a-InGaZnO₄ model prepared by cooling at 270 K/ps, Ga atom (bonded to 4 O; 3.81 Å from the defect) at an O vacancy holding one H (charge +1; as H on metal; the missing O was bonded to 2 In and 2 Ga; nearest metals Ga at 1.8 Å, In at 2.1 Å, Ga at 2.3 Å, In at 2.5 Å and In at 3.6 Å)
functional: r²SCAN
remark: not checked against measurements; a learned potential made the glass; without the cell's charged background, about 0.2 eV higher per unit of positive charge; with the core hole its sign may differ
initial-state Ga 1s binding-energy shift (relative to its element's mean in the defect-free film): 0.17 eV
initial-state Ga 1s binding-energy shift (relative to the same atom without the defect): 0.02 eV